Calculated properties

Formula  System  Functional  Remark  Result
neutral Ar atom interacting with a neutral Zr atom in vacuum  lowest-energy state found, classical scattering from the repulsive branch, as a function of c.m. collision energy  scalar-relativistic PBE0  not checked against measurements  transport cross-section σtr at E = 100 eV 4.25 Å²; transport cross-section σtr at E = 300 eV 2.51 Å²; transport cross-section σtr at E = 1000 eV 1.24 Å²; transport cross-section σtr at E = 3000 eV 0.591 Å²
SiO2/Si0.5Ge0.5(001) interface with the Si0.5Ge0.5 strained to Si  Si dangling bond (backed by two Si and one Ge, a model of the Pb1 centre) near the interface, 1.0 Å from interface 1 on the Si0.5Ge0.5 side  r2SCAN  one site in one model; the same calculation in HSE06 failed its lab check on Si and SiC  E(0/-1) − EV, with EV of Si0.5Ge0.5 0.31 eV
Mo(CH3C(CH2)(CH3)N)((CH3)3CN) adsorbed on Si-terminated hexagonal MoSi2(10-11)  -  rev-vdW-DF2  this method missed its lab check  formation energy taking Mo(s), CH4(g), NH3(g) and H2(g) as the reference states 4.48 eV
aqueous [HfCl4(H2O)2]  octahedral, singlet  ωB97M-V/SMD//B3LYP-D4 with no outer waters  -  lowest Hf–Cl Wiberg bond index 0.81; largest Hf–Cl Wiberg bond order 0.91; Hf–OH2 Wiberg bond index 0.36
amorphous In-Ga oxide (In:Ga = 3:1)  In atom (neighbours O at 2.04, 2.06, 2.12, 2.19 and 2.32 Å; nearest metal In at 3.26 Å; 6.12 Å from the defect) at an O vacancy holding one H (charge 0; as H on metal; the missing O was bonded to 2 In and 2 Ga; nearest metals Ga at 2.0 Å, In at 2.3 Å, Ga at 2.4 Å, In at 2.4 Å and Ga at 3.4 Å)  HSE06 on r2SCAN geometries  not checked against measurements; a learned potential made the glass; it may ionize in a larger cell; this method's Ga and In couplings were 30 to 70% too small in two measured radicals; the isotropic part lacks core polarization; this form is never the stable one in HSE06  isotropic hyperfine constant A_iso of ¹¹⁵In 103 MHz; ¹¹⁵In HFCC (smallest-magnitude principal component) 99.0 MHz; ¹¹⁵In HFCC (intermediate-magnitude principal component) 100 MHz; strongest principal hyperfine coupling to the indium-115 nucleus 109 MHz
aqueous [NbO(C4H4O6)(OH)2]⁻ ion  distorted octahedral, singlet, ligand bound by 1 alcohol OH and 2 carboxyl O, protonated at alcohol O and coordinated alcohol O; ligand, in any protonation state: L-tartrate  ωB97M-V/SMD//B3LYP-D4 with no outer waters  -  Wiberg bond index (WBI) for Nb–O(carboxyl) 0.43; Wiberg bond order from Nb to the ligand's alcohol OH 0.16; WBI(Nb–O_oxo) 1.83; smallest WBI between Nb and coordinated OH⁻ 0.83; Nb–OH Wiberg bond order (highest value) 0.85
amorphous InGaZnO_x (In/Ga/Zn molar ratio 4/2/3)  O atom (neighbours Zn at 2.01 Å (which has 5 O), In at 2.11 Å (5 O), In at 2.12 Å (5 O), Ga at 2.15 Å (5 O); 2.77 Å from the defect) at an O vacancy (charge +2; the missing O was bonded to 2 In and 1 Ga; nearest metals In at 2.3 Å, In at 2.3 Å, Ga at 2.4 Å, Zn at 2.6 Å and Zn at 3.4 Å)  LAK ΔSCF on r2SCAN geometries  not checked against measurements; a learned potential made the glass; without the cell's charged background, about 0.2 eV higher per unit of positive charge  O 1s chemical shift in binding energy, referenced to the average of all O sites in the defect-free film 0.26 eV
amorphous Si3N4 with 4.3 NH2 and 4.3 NH per nm²  bis(acetylacetonato)dioxomolybdenum adsorbed on a full inhibitor layer of acetylacetone (enol) (bound by Hacac + NH2* → C5H7O2* + NH3; 3.4 per nm²), 1.16 nm² cell  r2SCAN+rVV10  not checked against measurements; crowded by its periodic images; one patch of a glass that a learned potential made; the slab has a lower form  E_ads of the molecule (negative = bound) -1.09 eV